Relaxed structures from a DFT study of Si(OEt)4 adsorbed on bare Ta(110)

They can include metastable forms and reference structures, such as a clean host or a free molecule. Learned potentials proposed many of the starting structures, and made any amorphous part.

A slab (C8H20O4SiTa64), relaxed in r2SCAN+rVV10 with the first 32 atoms held:
97
Lattice="11.4097 0 0 -3.8032 10.7572 0 0 0 31" pbc="T T F"
Ta 0.951 1.345 5
Ta 3.803 1.345 5
Ta 6.656 1.345 5
Ta 9.508 1.345 5
Ta 0 4.034 5
Ta 2.852 4.034 5
Ta 5.705 4.034 5
Ta 8.557 4.034 5
Ta -0.951 6.723 5
Ta 1.902 6.723 5
Ta 4.754 6.723 5
Ta 7.606 6.723 5
Ta -1.902 9.412 5
Ta 0.951 9.412 5
Ta 3.803 9.412 5
Ta 6.656 9.412 5
Ta 0 0 7.329
Ta 2.852 0 7.329
Ta 5.705 0 7.329
Ta 8.557 0 7.329
Ta -0.951 2.689 7.329
Ta 1.902 2.689 7.329
Ta 4.754 2.689 7.329
Ta 7.606 2.689 7.329
Ta -1.902 5.379 7.329
Ta 0.951 5.379 7.329
Ta 3.803 5.379 7.329
Ta 6.656 5.379 7.329
Ta -2.852 8.068 7.329
Ta 0 8.068 7.329
Ta 2.852 8.068 7.329
Ta 5.705 8.068 7.329
Ta 3.809 1.343 9.64
Ta -0.002 4.04 9.63
Ta 2.854 4.032 9.624
Ta 5.71 4.027 9.639
Ta 8.562 4.033 9.65
Ta -0.962 6.732 9.648
Ta 1.893 6.722 9.63
Ta 7.601 6.731 9.644
Ta -1.915 9.415 9.65
Ta 0.933 1.329 9.655
Ta 6.672 1.333 9.654
Ta 9.511 1.338 9.671
Ta 4.766 6.745 9.66
Ta 0.951 9.41 9.651
Ta 3.81 9.418 9.676
Ta 6.64 9.424 9.663
Ta -0.956 2.739 11.84
Ta 1.922 2.69 11.828
Ta 3.818 5.357 11.827
Ta 2.801 8.058 11.834
Ta 2.853 0 11.865
Ta 5.67 0.023 11.887
Ta 4.745 2.698 11.888
Ta 7.588 2.71 11.887
Ta -1.883 5.368 11.901
Ta 0.947 5.383 11.889
Ta 6.667 5.374 11.859
Ta -2.848 8.058 11.884
Ta 0.011 8.059 11.897
Ta 8.492 0.052 12.112
Ta 5.733 8.067 12.099
Ta 7.611 10.736 12.091
O 11.257 0.309 14.147
O 5.366 8.111 14.163
Si 6.377 9.616 14.269
O 4.941 10.594 14.309
H 4.169 5.728 14.544
H 3.319 8.121 14.486
H 2.548 0.395 14.642
H 0.702 2.058 14.752
H 6.394 1.018 14.862
H 8.772 1.812 14.929
C 4.241 7.833 15.02
C 0.56 1.051 15.163
C 8.484 0.834 15.334
C 4.207 6.383 15.423
C 1.88 0.413 15.511
C 7.029 0.801 15.726
H 7.044 7.25 15.668
O 6.871 9.314 15.815
H 4.329 8.485 15.894
H -2.06 10.152 15.87
H -0.088 1.112 16.039
H 5.086 6.107 16.007
H 3.31 6.189 16.014
H 2.949 10.584 16.131
H 9.125 0.596 16.186
H 2.374 1.003 16.287
C 7.359 8.072 16.317
H 8.455 8.097 16.291
H 6.838 1.564 16.484
C 6.871 7.869 17.733
H 5.781 7.814 17.767
H 7.275 6.941 18.141
H 7.191 8.695 18.37

A slab (C8H20O4SiTa64), relaxed in r2SCAN+rVV10 with the first 32 atoms held:
97
Lattice="11.4097 0 0 -3.8032 10.7572 0 0 0 31" pbc="T T F"
Ta 0.951 1.345 5
Ta 3.803 1.345 5
Ta 6.656 1.345 5
Ta 9.508 1.345 5
Ta 0 4.034 5
Ta 2.852 4.034 5
Ta 5.705 4.034 5
Ta 8.557 4.034 5
Ta -0.951 6.723 5
Ta 1.902 6.723 5
Ta 4.754 6.723 5
Ta 7.606 6.723 5
Ta -1.902 9.412 5
Ta 0.951 9.412 5
Ta 3.803 9.412 5
Ta 6.656 9.412 5
Ta 0 0 7.329
Ta 2.852 0 7.329
Ta 5.705 0 7.329
Ta 8.557 0 7.329
Ta -0.951 2.689 7.329
Ta 1.902 2.689 7.329
Ta 4.754 2.689 7.329
Ta 7.606 2.689 7.329
Ta -1.902 5.379 7.329
Ta 0.951 5.379 7.329
Ta 3.803 5.379 7.329
Ta 6.656 5.379 7.329
Ta -2.852 8.068 7.329
Ta 0 8.068 7.329
Ta 2.852 8.068 7.329
Ta 5.705 8.068 7.329
Ta 0.972 1.339 9.637
Ta 3.809 1.345 9.646
Ta 9.537 1.336 9.646
Ta 6.668 1.357 9.648
Ta 0.019 4.028 9.637
Ta 2.86 4.043 9.642
Ta 5.689 4.014 9.594
Ta 1.884 6.726 9.637
Ta -1.9 9.405 9.647
Ta 0.951 9.423 9.645
Ta 3.799 9.416 9.643
Ta 8.555 4.046 9.689
Ta -0.964 6.714 9.655
Ta 4.745 6.718 9.652
Ta 7.611 6.751 9.665
Ta 6.655 9.401 9.662
Ta 8.542 0.016 11.826
Ta 6.57 5.399 11.831
Ta -3.758 10.73 11.845
Ta 5.685 0.08 11.884
Ta -0.82 2.632 11.885
Ta 1.965 2.659 11.902
Ta 4.782 2.734 11.903
Ta 0.983 5.346 11.868
Ta 3.758 5.409 11.897
Ta -0.014 8.054 11.859
Ta 2.791 8.103 11.868
Ta -0.927 10.71 11.891
Ta 7.624 2.706 11.98
Ta 9.503 5.337 11.969
Ta -2.785 8.077 12.104
Ta 5.606 8.1 12.093
O 9.2 3.562 13.256
Si 6.922 6.621 14.078
O 8.376 7.574 14.21
O 5.801 7.952 14.241
C 9.31 3.641 14.712
H 3.977 9.849 14.841
H -1.075 3.961 14.924
H -1.126 7.254 14.904
H 6.48 9.773 14.935
H 9.687 1.542 15.013
H 8.613 4.419 15.036
H -1.62 9.713 15.006
H 7.977 1.995 15.121
H 6.015 4.107 15.296
C -2.07 7.634 15.308
C 5.873 8.936 15.301
C 8.996 2.315 15.357
O 6.903 5.956 15.593
C 4.486 9.377 15.687
C -1.915 9.043 15.817
H 4.943 5.361 15.917
C 5.959 4.955 15.99
H 3.885 8.526 16.013
H -2.433 6.956 16.081
H 6.386 8.461 16.142
H -2.836 9.416 16.264
H 9.089 2.414 16.441
H 4.543 10.101 16.503
H -1.129 9.062 16.576
C 6.272 4.529 17.404
H 7.284 4.125 17.466
H 5.572 3.755 17.725
H 6.196 5.373 18.091

The free adsorbate (C8H20O4Si), relaxed in r2SCAN+rVV10:
33
C8H20O4Si
Si 0.156 0.15 -0.765
C -1.942 -2.567 -0.771
C -1.615 -1.554 -1.848
O -0.276 -1.077 -1.729
H -1.878 -2.114 0.221
H -1.247 -3.406 -0.813
H -2.955 -2.951 -0.908
H -2.313 -0.71 -1.812
H -1.695 -2.008 -2.838
C 0.708 -1.358 2.856
C 0.966 -1.253 1.372
O 0.134 -0.228 0.828
H 1.336 -2.135 3.297
H 0.929 -0.411 3.351
H -0.336 -1.608 3.045
H 2.018 -1.013 1.176
H 0.748 -2.204 0.873
C 3.802 1.57 -1.213
C 2.39 1.585 -0.676
O 1.664 0.502 -1.254
H 4.297 0.633 -0.956
H 3.794 1.668 -2.298
H 4.378 2.396 -0.792
H 2.394 1.491 0.418
H 1.892 2.529 -0.925
C -2.846 1.446 0.475
C -1.529 2.104 0.128
O -0.865 1.401 -0.921
H -2.679 0.437 0.856
H -3.367 2.02 1.245
H -3.489 1.389 -0.405
H -1.689 3.122 -0.232
H -0.885 2.152 1.012

A slab (C8H20O4SiTa64), relaxed in rev-vdW-DF2 with the first 32 atoms held:
97
Lattice="11.4314 0 0 -3.8105 10.7776 0 0 0 31.0589" pbc="T T F"
Ta 0.953 1.348 5.009
Ta 3.81 1.348 5.009
Ta 6.669 1.348 5.009
Ta 9.526 1.348 5.009
Ta 0 4.042 5.009
Ta 2.857 4.042 5.009
Ta 5.716 4.042 5.009
Ta 8.573 4.042 5.009
Ta -0.953 6.736 5.009
Ta 1.906 6.736 5.009
Ta 4.763 6.736 5.009
Ta 7.621 6.736 5.009
Ta -1.906 9.43 5.009
Ta 0.953 9.43 5.009
Ta 3.81 9.43 5.009
Ta 6.669 9.43 5.009
Ta 0 0 7.343
Ta 2.857 0 7.343
Ta 5.716 0 7.343
Ta 8.573 0 7.343
Ta -0.953 2.694 7.343
Ta 1.906 2.694 7.343
Ta 4.763 2.694 7.343
Ta 7.621 2.694 7.343
Ta -1.906 5.389 7.343
Ta 0.953 5.389 7.343
Ta 3.81 5.389 7.343
Ta 6.669 5.389 7.343
Ta -2.857 8.083 7.343
Ta 0 8.083 7.343
Ta 2.857 8.083 7.343
Ta 5.716 8.083 7.343
Ta -0.003 4.05 9.649
Ta 2.86 4.041 9.641
Ta 1.896 6.736 9.648
Ta 0.936 1.332 9.67
Ta 3.819 1.345 9.658
Ta 6.688 1.333 9.676
Ta 9.529 1.336 9.691
Ta 5.722 4.034 9.656
Ta 8.577 4.04 9.669
Ta -0.966 6.747 9.669
Ta 7.613 6.747 9.668
Ta 4.776 6.757 9.675
Ta -1.921 9.435 9.671
Ta 0.953 9.429 9.669
Ta 3.822 9.437 9.696
Ta 6.653 9.442 9.69
Ta 1.92 2.694 11.846
Ta 3.824 5.376 11.845
Ta 2.862 0.006 11.881
Ta 5.689 0.016 11.907
Ta -0.958 2.741 11.857
Ta 4.757 2.701 11.907
Ta 7.608 2.709 11.909
Ta -1.89 5.382 11.919
Ta 0.947 5.396 11.906
Ta 6.672 5.38 11.878
Ta 0.007 8.076 11.915
Ta 2.814 8.073 11.852
Ta 8.573 8.078 11.909
Ta 8.512 0.045 12.127
Ta 5.736 8.07 12.123
Ta -3.793 10.769 12.109
O 11.313 0.321 14.174
O 5.409 8.097 14.207
Si 6.417 9.627 14.301
O 4.964 10.604 14.341
H 4.255 5.676 14.605
H 3.356 8.056 14.553
H 2.57 0.45 14.712
H 0.695 2.116 14.735
H 6.371 0.92 14.894
H 8.729 1.813 14.959
C 4.296 7.793 15.083
C 0.561 1.113 15.182
C 8.477 0.818 15.369
C 4.301 6.337 15.489
C 1.891 0.514 15.581
H 7.153 7.271 15.728
C 7.02 0.733 15.765
O 6.905 9.341 15.867
H -0.112 1.197 16.048
H 4.381 8.452 15.962
H -2.043 10.289 16.008
H 3.417 6.124 16.109
H 5.206 6.077 16.058
H 9.133 0.607 16.229
H -2.849 8.188 16.24
H 2.965 10.524 16.183
H 2.374 1.163 16.328
C 7.484 8.123 16.347
H 6.799 1.501 16.523
C 7.105 7.923 17.801
H 6.015 7.825 17.914
H 7.578 7.011 18.195
H 7.438 8.777 18.409

A slab (C8H20O4SiTa64), relaxed in vdW-DF2 with the first 32 atoms held:
97
Lattice="11.7143 0 0 -3.9048 11.0444 0 0 0 31.8277" pbc="T T F"
Ta 0.976 1.381 5.133
Ta 3.905 1.381 5.133
Ta 6.834 1.381 5.133
Ta 9.762 1.381 5.133
Ta 0 4.142 5.133
Ta 2.928 4.142 5.133
Ta 5.857 4.142 5.133
Ta 8.786 4.142 5.133
Ta -0.976 6.902 5.133
Ta 1.953 6.902 5.133
Ta 4.881 6.902 5.133
Ta 7.809 6.902 5.133
Ta -1.953 9.663 5.133
Ta 0.976 9.663 5.133
Ta 3.905 9.663 5.133
Ta 6.834 9.663 5.133
Ta 0 0 7.525
Ta 2.928 0 7.525
Ta 5.857 0 7.525
Ta 8.786 0 7.525
Ta -0.976 2.761 7.525
Ta 1.953 2.761 7.525
Ta 4.881 2.761 7.525
Ta 7.809 2.761 7.525
Ta -1.953 5.523 7.525
Ta 0.976 5.523 7.525
Ta 3.905 5.523 7.525
Ta 6.834 5.523 7.525
Ta -2.928 8.283 7.525
Ta 0 8.283 7.525
Ta 2.928 8.283 7.525
Ta 5.857 8.283 7.525
Ta 0.956 1.361 9.916
Ta 3.913 1.379 9.894
Ta 6.853 1.367 9.913
Ta 9.761 1.366 9.93
Ta 2.932 4.14 9.877
Ta 5.863 4.135 9.893
Ta 8.79 4.141 9.908
Ta -0.002 4.151 9.885
Ta -0.991 6.914 9.906
Ta 1.943 6.901 9.883
Ta 4.896 6.929 9.919
Ta 7.801 6.914 9.903
Ta -1.968 9.668 9.905
Ta 0.977 9.661 9.908
Ta 3.918 9.673 9.934
Ta 6.817 9.675 9.936
Ta -0.982 2.815 12.134
Ta 1.972 2.757 12.129
Ta 3.919 5.507 12.13
Ta 2.883 8.265 12.132
Ta 2.934 0.005 12.164
Ta 5.834 0.015 12.195
Ta 4.875 2.768 12.196
Ta 7.795 2.776 12.2
Ta -1.936 5.519 12.206
Ta 0.969 5.529 12.195
Ta 6.833 5.515 12.162
Ta -2.927 8.278 12.18
Ta 0.007 8.271 12.204
Ta 8.709 0.057 12.409
Ta 5.878 8.264 12.449
Ta -3.88 11.031 12.434
O -0.091 0.303 14.543
O 5.585 8.277 14.581
Si 6.556 9.878 14.695
O 5.104 10.859 14.714
H 0.463 2.23 15.056
H 4.797 5.706 15.148
H 3.581 7.927 15.059
H 2.495 0.76 15.334
H 6.449 0.533 15.351
H 8.666 1.733 15.458
C 4.559 7.832 15.545
C 0.395 1.26 15.557
C 8.561 0.705 15.816
C 4.809 6.396 15.996
C 1.747 0.842 16.126
C 7.119 0.394 16.202
H 7.615 7.607 16.187
H -0.361 1.319 16.341
O 6.997 9.609 16.296
H 4.599 8.519 16.391
H 5.771 6.301 16.504
H -2.808 8.78 16.46
H 3.115 10.413 16.564
H -2.227 10.933 16.649
H 9.234 0.544 16.659
H 4.017 6.094 16.689
C 7.872 8.527 16.722
H 2.089 1.603 16.834
H 6.803 1.076 16.997
C 7.727 8.342 18.23
H 6.7 8.073 18.488
H 8.392 7.546 18.575
H 7.985 9.263 18.757

A slab (C8H20O4SiTa64), relaxed in rev-vdW-DF2 with the first 32 atoms held:
97
Lattice="11.4314 0 0 -3.8105 10.7776 0 0 0 31.0589" pbc="T T F"
Ta 0.953 1.348 5.009
Ta 3.81 1.348 5.009
Ta 6.669 1.348 5.009
Ta 9.526 1.348 5.009
Ta 0 4.042 5.009
Ta 2.857 4.042 5.009
Ta 5.716 4.042 5.009
Ta 8.573 4.042 5.009
Ta -0.953 6.736 5.009
Ta 1.906 6.736 5.009
Ta 4.763 6.736 5.009
Ta 7.621 6.736 5.009
Ta -1.906 9.43 5.009
Ta 0.953 9.43 5.009
Ta 3.81 9.43 5.009
Ta 6.669 9.43 5.009
Ta 0 0 7.343
Ta 2.857 0 7.343
Ta 5.716 0 7.343
Ta 8.573 0 7.343
Ta -0.953 2.694 7.343
Ta 1.906 2.694 7.343
Ta 4.763 2.694 7.343
Ta 7.621 2.694 7.343
Ta -1.906 5.389 7.343
Ta 0.953 5.389 7.343
Ta 3.81 5.389 7.343
Ta 6.669 5.389 7.343
Ta -2.857 8.083 7.343
Ta 0 8.083 7.343
Ta 2.857 8.083 7.343
Ta 5.716 8.083 7.343
Ta 5.702 4.018 9.615
Ta 0.973 1.34 9.655
Ta 3.815 1.348 9.661
Ta 9.552 1.338 9.665
Ta 6.676 1.357 9.665
Ta 0.016 4.036 9.66
Ta 2.865 4.048 9.66
Ta 8.57 4.053 9.714
Ta -0.972 6.733 9.675
Ta 1.889 6.739 9.656
Ta 4.757 6.734 9.676
Ta 7.623 6.762 9.691
Ta -1.904 9.426 9.659
Ta 0.951 9.44 9.661
Ta 3.81 9.434 9.662
Ta 6.672 9.417 9.677
Ta 8.564 0.019 11.855
Ta 5.699 0.07 11.901
Ta -0.828 2.636 11.904
Ta 1.962 2.666 11.916
Ta 4.791 2.731 11.923
Ta 0.978 5.361 11.889
Ta 3.766 5.413 11.913
Ta 6.581 5.391 11.866
Ta -0.019 8.072 11.879
Ta 2.806 8.116 11.882
Ta -0.934 10.737 11.909
Ta -3.772 10.75 11.868
Ta 7.632 2.71 11.998
Ta 9.518 5.353 11.989
Ta -2.802 8.096 12.104
Ta 5.627 8.131 12.096
O 9.216 3.572 13.291
Si 6.917 6.609 14.124
O 8.399 7.549 14.223
O 5.781 7.945 14.264
C 9.32 3.649 14.753
H -1.105 7.342 14.926
H 3.721 9.563 14.927
H 9.991 1.61 15.05
H -1.129 4.102 14.968
H -1.747 9.781 15.033
H 6.229 9.836 14.982
H 8.219 1.823 15.143
H 8.524 4.332 15.088
C -2.078 7.667 15.331
C 5.742 8.914 15.348
C 9.189 2.284 15.391
H 5.767 4.245 15.352
O 6.9 5.97 15.668
C -2.006 9.086 15.848
C 4.31 9.162 15.767
C 5.877 5.054 16.098
H 4.908 5.585 16.147
H -2.404 6.96 16.108
H 3.835 8.232 16.111
H 6.333 8.498 16.178
H -2.956 9.407 16.297
H 9.26 2.391 16.485
H -1.22 9.149 16.616
H 4.285 9.895 16.589
H 7.206 3.95 17.402
C 6.253 4.496 17.456
H 5.476 3.799 17.804
H 6.357 5.302 18.197

A slab (C8H20O4SiTa64), relaxed in vdW-DF2 with the first 32 atoms held:
97
Lattice="11.7143 0 0 -3.9048 11.0444 0 0 0 31.8277" pbc="T T F"
Ta 0.976 1.381 5.133
Ta 3.905 1.381 5.133
Ta 6.834 1.381 5.133
Ta 9.762 1.381 5.133
Ta 0 4.142 5.133
Ta 2.928 4.142 5.133
Ta 5.857 4.142 5.133
Ta 8.786 4.142 5.133
Ta -0.976 6.902 5.133
Ta 1.953 6.902 5.133
Ta 4.881 6.902 5.133
Ta 7.809 6.902 5.133
Ta -1.953 9.663 5.133
Ta 0.976 9.663 5.133
Ta 3.905 9.663 5.133
Ta 6.834 9.663 5.133
Ta 0 0 7.525
Ta 2.928 0 7.525
Ta 5.857 0 7.525
Ta 8.786 0 7.525
Ta -0.976 2.761 7.525
Ta 1.953 2.761 7.525
Ta 4.881 2.761 7.525
Ta 7.809 2.761 7.525
Ta -1.953 5.523 7.525
Ta 0.976 5.523 7.525
Ta 3.905 5.523 7.525
Ta 6.834 5.523 7.525
Ta -2.928 8.283 7.525
Ta 0 8.283 7.525
Ta 2.928 8.283 7.525
Ta 5.857 8.283 7.525
Ta 0.996 1.373 9.894
Ta 3.912 1.38 9.901
Ta 6.841 1.393 9.902
Ta 9.79 1.373 9.902
Ta 0.017 4.134 9.895
Ta 2.935 4.144 9.894
Ta 5.844 4.117 9.854
Ta -0.996 6.899 9.91
Ta 1.938 6.905 9.89
Ta 4.88 6.901 9.921
Ta 7.811 6.927 9.943
Ta -1.95 9.658 9.892
Ta 0.974 9.675 9.899
Ta 3.906 9.668 9.893
Ta 6.838 9.652 9.91
Ta 8.779 4.154 9.957
Ta 8.783 0.005 12.137
Ta 5.84 0.079 12.187
Ta -0.833 2.695 12.19
Ta 2.01 2.728 12.202
Ta 4.92 2.803 12.217
Ta 0.998 5.491 12.171
Ta 3.846 5.54 12.191
Ta 6.724 5.51 12.179
Ta -0.016 8.27 12.165
Ta 2.885 8.32 12.163
Ta -3.869 11.017 12.157
Ta -0.956 10.994 12.196
Ta 7.806 2.781 12.288
Ta 9.768 5.486 12.269
Ta -2.851 8.296 12.381
Ta 5.757 8.351 12.381
O 9.458 3.644 13.619
Si 7.063 6.719 14.518
O 8.588 7.634 14.545
O 5.925 8.069 14.608
C 9.581 3.727 15.105
H -1.128 4.104 15.307
H -1.2 7.672 15.306
H 8.846 4.462 15.436
H 3.526 9.129 15.394
H 5.902 9.976 15.438
H 10.09 1.641 15.455
H -2.135 10.012 15.486
H 8.353 1.989 15.553
C -2.201 7.855 15.7
C 9.35 2.377 15.777
C 5.659 8.96 15.761
H 6.068 4.286 15.863
O 7.073 6.112 16.091
C 4.204 8.836 16.2
C -2.323 9.266 16.262
H -2.445 7.099 16.445
H 3.972 7.811 16.496
C 6.122 5.116 16.577
H 5.126 5.569 16.633
H 6.336 8.663 16.563
H -3.31 9.445 16.691
H 9.437 2.506 16.861
H -1.577 9.398 17.051
H 4.024 9.495 17.055
H 7.564 4.17 17.89
C 6.575 4.632 17.951
H 5.871 3.889 18.335
H 6.626 5.463 18.657
